gaseous MoMe(CO)2, name: dicarbonyl(methyl)molybdenum
functional: ωB97M-V without VV10//ωB97X-D3(BJ)
electric dipole moment: 5.06 D

gaseous TiCl3(OiPr)
functional: PBE0-D3(BJ)
electric dipole moment: 4.15 D
highest occupied molecular orbital eigenvalue, ε_HOMO: -8.95 eV
calculated frontier orbital energy gap: 6.14 eV
vibrational zero-point energy: 269.6 kJ/mol
absolute entropy at 298 K (standard state): 458 J/(mol K)
harmonic ν̃ of the most intense IR band: 1165 cm^-1